Calculated properties

cubic W(111) surface (Im-3m), 7.4 Å slab | spline MEAM (force field) | surface energy γ: 3.82 J m⁻²; vs observed: W (bcc, Im-3m): mean surface energy = 2.8 J/m²
Ru2CoNi3Al6 (Cmmm), neutral C interstitial, 36-atom cell, from the pure elements | DFT (PBE) | energy of formation: 2.56 eV
tetragonal AlNi2Hf2 (P4/mbm) | DFT (PBE) | a: 6.984 Å | unit-cell parameter c: 3.299 Å | ρ: 10.35 g cm⁻³ | average nearest-neighbor distance ⟨d_NN⟩: 2.594 Å | shortest interatomic distance d_min: 2.521 Å
NaCrSe2 (R-3m), Mg substituting for Cr, 25% Mg | DFT (PBEsol) (remark: doubtful: the moment doesn't fit the electron count, so bands are partly filled on this k-mesh) | computed max. energy gap near E_F: 0.583 eV | computed E_LUMO − E_HOMO: 0.000 eV